Simulation summary

r2SCAN+rVV10 gives the reaction Zr* + 4 F* + PEt3(g) → Zr vacancy + ZrF4(PEt3)(g) at a top Zr atom (originally bonded to 6 F; already out on the surface, 6.4 Å from its lattice site) on fluorinated monoclinic ZrO2(-111), with 18.0 F per nm² (in a rebuilt form of the surface, 1.33 nm² cell) (remark: not checked against measurements; the surface has many rebuilt forms, and lower ones may exist; the surface is metastable, as it has a lower form) an overall ΔE per removed atom of 1.54 eV.
rev-vdW-DF2//r2SCAN+rVV10 predicts that the reaction Al* + 3 F* + 2 NH3(g) → Al vacancy + AlF(NH2)2(g) + 2 HF(g) at a top Al atom (originally bonded to 6 F) on sixfold-coordinated site on the α-AlF3 (01-12) surface (1.92 nm² surface cell) (remark: r2SCAN+rVV10 missed its lab check on which materials etch) has an overall ΔE per removed atom of 6.64 eV.
rev-vdW-DF2//r2SCAN+rVV10 predicts that the etch reaction ZrF4(s) + N2H4(g) → ZrF4(N2H4)(g) of ZrF4 bulk [C2/c] (remark: only r2SCAN+rVV10 has a lab check's verdict) has an overall ΔE per removed atom of 0.92 eV.
HSE06-D3(BJ)//r2SCAN+rVV10 gives the reaction Sc* + 3 F* + HBr(g) → Sc vacancy + ScF2Br(g) + HF(g) at a top Sc atom (originally bonded to 6 F) on sixfold-coordinated site on ScF3(100) (1.62 nm² surface cell) (remark: r2SCAN+rVV10 missed its lab check on which materials etch; includes a rearrangement of the surface; the vacancy's form may be peculiar to r2SCAN+rVV10) an overall ΔE per removed atom of 5.08 eV.
rev-vdW-DF2//r2SCAN+rVV10 gives the etch reaction SnF4(s) + 4 CH3COOH(g) → Sn(CH3COO)4(g) + 4 HF(g) of SnF4 bulk [I4/mmm] (remark: only r2SCAN+rVV10 has a lab check's verdict) an overall ΔE per removed atom of 0.94 eV.
HSE06-D3(BJ)//r2SCAN+rVV10 predicts that the etch reaction LaCl3(s) + SMe2(g) → LaCl3(SMe2)(g) of LaCl3 bulk [P63/m] (remark: only r2SCAN+rVV10 has a lab check's verdict) has an overall ΔE per removed atom of 2.53 eV.
ωB97M-V//r2SCAN+rVV10 predicts that the etch reaction SrF2(s) + en(g) → SrF2(en)(g) (en = ethylenediamine) of SrF2 bulk [Fm-3m] (remark: only r2SCAN+rVV10 has a lab check's verdict) has an overall ΔE per removed atom of 3.17 eV.
r2SCAN+rVV10 gives the reaction Hf* + 4 F* + SiH4(g) → Hf vacancy + HfHF3(g) + SiH3F(g) at a top Hf atom (originally bonded to 6 F) on (-111) surface of HfF4 (1.78 nm² surface cell) (remark: this method missed its lab check on which materials etch) an overall ΔE per removed atom of 3.96 eV.